bare (-111) surface of monoclinic ZrO2, C atom (bonded to 3 H and Ga, and to Zr of the surface) of intact adsorbed GaMe3, adsorbed at an areal density of 0.75/nm²
functional: r2SCAN ΔSCF on r2SCAN+rVV10 geometries
remark: not checked against measurements
ΔBE(C 1s) vs. C bonded to 3 H and Ga in GaMe3(g): -1.04 eV
carbon 1s initial-state core-level shift relative to C bonded to 3 H and Ga in gaseous GaMe3: 0.34 eV
final-state effect on the carbon 1s binding-energy shift relative to carbon bonded to 3 H and Ga in gas-phase trimethylgallium: -1.38 eV

bare (111)-oriented platinum surface, C atom (bonded to 3 H and Si; one of 3 alike) of intact adsorbed SiMe3(NMe2), adsorbed at an areal density of 0.94/nm²
functional: PBEsol ΔSCF on r2SCAN+rVV10 geometries
remark: not checked against measurements
core-level C 1s binding-energy shift (relative to C bonded to 3 H and Si in gaseous SiMe3(NMe2), after adding the adsorbate-free surface's work function): -0.30 eV

α-cristobalite SiO2(101) with 4.9 single silanols per nm², C atom (in a molecule with no bond to the surface; bonded to 3 H and Si; one of 3 alike) of intact adsorbed trimethyl(pyrrolidino)silane, coverage 0.61 per nm²
functional: r2SCAN ΔSCF on r2SCAN+rVV10 geometries
remark: not checked against measurements
core-level C 1s binding-energy shift (relative to C bonded to 3 H and Si in gaseous SiMe3(NC4H8)): 0.05 eV

SiO2 on the (0001) and (000-1) surfaces of 4H-SiC, C atom (bonded to 1 H at 1.10 Å and 3 Si at 1.86 to 1.87 Å; bonded to the added H; 1.0 Å into the 4H-SiC from the interface at the Si face (0001) of 4H-SiC) at a Si vacancy with added 3 H (charge 0; spin moment 1 μB; 3.1 Å into the 4H-SiC from the interface at the Si face (0001) of 4H-SiC) in a stack
functional: PBEsol ΔSCF on HSE06 geometries
remark: atoms' shifts narrowly missed their lab check; one small model of the interface; the mean of any spin-split line
defect-induced shift in the C 1s binding energy of the same atom: 0.06 eV

bare Si0.5Ge0.5(100) in the p(2×2) buckled-dimer reconstruction, C atom (in C4H10Ga; bonded to 3 H and C; one of 2 alike) of reacted GaEt3 (split into C4H10Ga (on Ge) and C2H5 (on Si)), adsorbed at an areal density of 0.82/nm²
functional: PBEsol ΔSCF on r2SCAN+rVV10 geometries
remark: not checked against measurements; one random arrangement of the alloy; other products may be lower
shift in carbon 1s binding energy from that of carbon bonded to 3 H and one C in gaseous triethylgallium (TEG): -0.92 eV

Ir(111), with a quarter layer of O in fcc hollows (2×2), C atom (bonded to 3 H and C) of intact adsorbed (1,3-cyclohexadiene)(methylcyclopentadienyl)iridium, coverage 0.98 per nm²
functional: RPBE ΔSCF on r2SCAN+rVV10 geometries
remark: not checked against measurements; partly dissociated, with a bond stretched by over 18%; a bond of the surface opens
core-level C 1s binding-energy shift (relative to C bonded to 3 H and C in gaseous Ir(MeCp)(chd), after adding the adsorbate-free surface's work function): -0.70 eV

hydroxylated anatase TiO2(001) at a terminal OH coverage of 4.7 nm⁻², C atom (in C12H21O2Ti; bonded to 3 H and O; one of 2 alike) of the adsorbed product of the step O-H* + Ti(C5Me5)(OMe)3 → O-Ti(C5Me5)(OMe)2* + MeOH, adsorbed at an areal density of 0.78/nm²
functional: HSE06 ΔSCF on r2SCAN+rVV10 geometries
remark: not checked against measurements; the real surface's full reconstruction is left out; the product may have lower forms
core-level C 1s binding-energy shift (relative to C bonded to 3 H and O in gaseous Ti(C5Me5)(OMe)3): 0.02 eV

hydroxyl-covered wurtzite-type ZnO(0001) bearing 5.6 bridge-bonded OH groups per square nanometer, C atom (bonded to O and Mo, and to O of the surface) of intact adsorbed Mo(CO)6, adsorbed at an areal density of 0.92/nm²
functional: HSE06 ΔSCF on r2SCAN+rVV10 geometries
remark: not checked against measurements; the slab has an unscreened polarization field; a bond of the surface opens; less sure, as electrons probably drifted into a level that the hole pulls down
C 1s XPS chemical shift vs. C bonded to O and Mo in gaseous molybdenum hexacarbonyl: -3.83 eV

(0001) face of beta-Si3N4 bearing 6.0 NH2 and 6.0 NH species per square nanometre, C atom (in C4H13N2Si; bonded to 2 H, N and C; one of 2 alike) of the adsorbed product of the step N-SiH2(NEt2)* + NH2 → N-SiH(NH2)(NEt2)* + H (earlier: SiH2(NEt2)2 binds at N-H and loses NEt2 as HNEt2), adsorbed at an areal density of 0.67/nm²
functional: PBEsol ΔSCF on r2SCAN+rVV10 geometries
remark: not checked against measurements; the product may have lower forms
C 1s binding energy shift relative to the C bonded to 2 H, N and C in SiH2(NEt2)2 vapor: -1.25 eV

bare (110)-oriented tantalum surface, C atom (in C4H12NSi; bonded to 3 H and Si, and to Ta of the surface) of reacted SiMe2(NMe2)2 (split into C4H12NSi (on Ta), C2H5N (on Ta) and H (on Ta)), adsorbed at an areal density of 0.81/nm²
functional: r2SCAN ΔSCF on r2SCAN+rVV10 geometries
remark: not checked against measurements; other products may be lower
C 1s CLS (reference: C bonded to 3 H and Si in gaseous BDMADMS, adsorbate-free surface WF added): -0.66 eV
initial-state part of the C 1s shift (relative to C bonded to 3 H and Si in gaseous SiMe2(NMe2)2, after adding the adsorbate-free surface's work function): 2.08 eV
final-state (screening) part of the C 1s shift (relative to C bonded to 3 H and Si in gaseous SiMe2(NMe2)2, after adding the adsorbate-free surface's work function): -2.74 eV

hydroxylated monoclinic HfO2(-111), with 2.3 terminal OH and 2.3 bridging OH per nm², C atom (in C6H14O2Ti; bonded to 3 H and C; 2.4 Å above the adsorbate-free surface's top heavy atom; one of 2 alike) of the adsorbed product of the step O-H* + O-Ti(OiPr)3* → (O)2Ti(OiPr)2* + iPrOH (earlier: Ti(OiPr)4 binds at O-H and loses OiPr as iPrOH), coverage 0.76 per nm²
functional: HSE06 ΔSCF on r2SCAN+rVV10 geometries
remark: not checked against measurements; the product may have lower forms
core-level C 1s binding-energy shift (relative to C bonded to 3 H and C in gaseous Ti(OiPr)4): -0.74 eV

bare (0001)-oriented titanium surface, C atom (in C5HF4O2; bonded to 2 C and O) of reacted hexafluoroacetylacetone (enol) (split into C5HF4O2 (on Ti), 2 × F (on Ti) and H (on Ti)), adsorbed at an areal density of 0.84/nm²
functional: r2SCAN ΔSCF on r2SCAN+rVV10 geometries
remark: not checked against measurements; other products may be lower
core-level C 1s binding-energy shift (relative to C bonded to O and 2 C in gaseous Hhfac, 1.31, 1.36 and 1.52 Å from its heavy neighbours, after adding the adsorbate-free surface's work function): -3.22 eV
initial-state part of the C 1s shift (relative to C bonded to O and 2 C in gaseous Hhfac, 1.31, 1.36 and 1.52 Å from its heavy neighbours, after adding the adsorbate-free surface's work function): -0.85 eV
final-state (screening) part of the C 1s shift (relative to C bonded to O and 2 C in gaseous Hhfac, 1.31, 1.36 and 1.52 Å from its heavy neighbours, after adding the adsorbate-free surface's work function): -2.37 eV

bare C54-phase TiSi2(001), C atom (bonded to F, and to 2 Si and 2 Ti of the surface) of intact adsorbed CF, adsorbed at an areal density of 0.64/nm²
functional: PBEsol ΔSCF on r2SCAN+rVV10 geometries
remark: not checked against measurements; the thin slab distorts; the surface is metastable, as it has a lower form; at best metastable, as a reacted form is lower
XPS chemical shift of C 1s vs. C bonded to 4 H in CH4(g) (adsorbate-free surface work function added): -2.04 eV

4H-silicon carbide, vacancy-fluorine pair (V_Si–F_i), 4H polytype, charge -3, on the Si site with 4 C at 1.88 to 1.89 Å, atom: C with 1 F at 1.42 Å and 3 Si at 1.86 to 1.89 Å, 1.4 Å from the defect
functional: PBEsol ΔSCF on r2SCAN geometries
remark: such values missed their lab check
C 1s core-level shift relative to the same site in the perfect crystal: 0.50 eV
C 1s binding energy minus its site-averaged value in the defect-free lattice: 0.48 eV

clean (010) face of orthorhombic NiSi (Pnma, shortest axis b), C atom (bonded to 3 H and N; one of 3 alike) of intact adsorbed NMe3, adsorbed at an areal density of 0.89/nm²
functional: RPBE ΔSCF on r2SCAN+rVV10 geometries
remark: not checked against measurements; the thin slab distorts; the surface is metastable, as it has a lower form
core-level C 1s binding-energy shift (relative to C bonded to 3 H and N in gaseous NMe3, after adding the adsorbate-free surface's work function): -0.41 eV

bare (110)-oriented molybdenum surface, C atom (bonded to H, 2 C and Ru, and to Mo of the surface) of intact adsorbed RuCp2, adsorbed at an areal density of 0.89/nm²
functional: RPBE ΔSCF on r2SCAN+rVV10 geometries
remark: not checked against measurements; partly dissociated, with a bond stretched by over 18%
C 1s core-level shift relative to C bonded to H, 2 C and Ru in gas-phase RuCp2 (adsorbate-free surface's work function added): -1.17 eV